First-principles data

We ran PBEsol on a neutral vacancy on the Si sublattice (V_Si) in Ir2PdSi2 (space group P4/mbm) (pure-element reservoirs, 40-atom supercell) and found that its formation energy is 2.5 eV.
When a Pd-on-Al substitution (Pd_Al) (next to 8 Al and 4 Rh) in Rh2Al5 (space group P6_3/mmc) (1 out of 20) is calculated with HSE06, the substitution energy is 0.0 eV.